La3Rh2B2N3 in I4/mmm, no. 139 | r²SCAN | B–N nearest-neighbor distance 1.46 Å | Rh–B nearest-neighbor distance 2.21 Å | La–N nearest-neighbor distance 2.51 Å
Ac4B4Br5 in C2/m, no. 12 | r2SCAN+rVV10 | distance between nearest boron atoms 1.61 Å | Ac–B nearest-neighbor distance 2.75 Å | Ac–Br nearest-neighbor distance 3.16 Å
CsCdBr2F in P4/mmm, no. 123 | r2SCAN+rVV10 | Cd–F nearest-neighbor distance 2.20 Å | Cd–Br nearest-neighbor distance 2.81 Å | Cs–Br nearest-neighbor distance 3.57 Å
C4H14F2N2O10P2U2 in P-1, no. 2 | r2SCAN+rVV10 | N–H nearest-neighbor distance 1.03 Å | H–C nearest-neighbor distance 1.09 Å | H–P nearest-neighbor distance 1.40 Å | P–O nearest-neighbor distance 1.52 Å | U–O nearest-neighbor distance 1.78 Å | H–F nearest-neighbor distance 1.86 Å
ScCr2S4 in Imma, no. 74 | r²SCAN | Cr–S nearest-neighbor distance 2.37 Å | Sc–S nearest-neighbor distance 2.54 Å
Li3Cu2F7 in Cmc21, no. 36 | r²SCAN | Cu–F nearest-neighbor distance 1.87 Å | Li–F nearest-neighbor distance 1.90 Å
CsCuGaF6 in Imma, no. 74 | r2SCAN+U | Ga–F nearest-neighbor distance 1.87 Å | Cu–F nearest-neighbor distance 1.90 Å | Cs–F nearest-neighbor distance 3.09 Å
Sr3LaTi2O8 in P1, no. 1 | r2SCAN+U | Ti–O nearest-neighbor distance 1.93 Å | La–O nearest-neighbor distance 2.39 Å | Sr–O nearest-neighbor distance 2.42 Å
FeNi3 in C2/m, no. 12 | r²SCAN | distance between nearest nickel atoms 2.45 Å | distance between nearest iron atoms 2.48 Å
La2PdCu in Amm2 | r²SCAN | Pd–Cu nearest-neighbor distance 2.85 Å | La–Pd nearest-neighbor distance 3.05 Å | La–Cu nearest-neighbor distance 3.06 Å
Hf5ZrZn4 in P4/mmm, no. 123 | r²SCAN | Hf–Zn nearest-neighbor distance 2.84 Å | Hf–Zr nearest-neighbor distance 3.14 Å
LaTaSi3 in P63/mmc | r²SCAN | distance between nearest silicon atoms 2.41 Å | Ta–Si nearest-neighbor distance 2.63 Å | La–Si nearest-neighbor distance 3.13 Å
C8H9BrN2O4 in P-1 | r2SCAN+rVV10 | C–Br nearest-neighbor distance 1.87 Å
TaOI2Cl in C2/m, no. 12 | r2SCAN+rVV10 | Ta–O nearest-neighbor distance 1.93 Å | Ta–Cl nearest-neighbor distance 2.29 Å | Ta–I nearest-neighbor distance 2.65 Å
Pd5Pt2Zn4 in C2/m, no. 12 | r²SCAN | Pd–Zn nearest-neighbor distance 2.59 Å | Pt–Zn nearest-neighbor distance 2.60 Å
W2Ru5AlB2 in P4/mbm, no. 127 | r²SCAN | Ru–B nearest-neighbor distance 2.13 Å | Ru–Al nearest-neighbor distance 2.54 Å | W–B nearest-neighbor distance 2.56 Å